Calculated properties

Within transition-state theory on HSE06-D3(BJ)//r2SCAN+rVV10, tetrakis(dimethylamido)hafnium adsorbed on a full inhibitor layer of butyl(dimethylamino)dimethylsilane (bound by SiMe2(nBu)(NMe2) + H* → SiC6H15* + C2H7N; 2.5 per nm²) on amorphous HfO₂ with 6.7×10¹⁴ OH/cm² (1.19 nm² supercell) (remark: not checked against measurements; one patch of a glass that a learned potential made; with estimated vibrations) is found to have a log10 of the rate constant of molecular desorption in s⁻¹ (150 °C) of 10.4 and a log10 of the rate constant of molecular desorption in s⁻¹ (250 °C) of 12.1.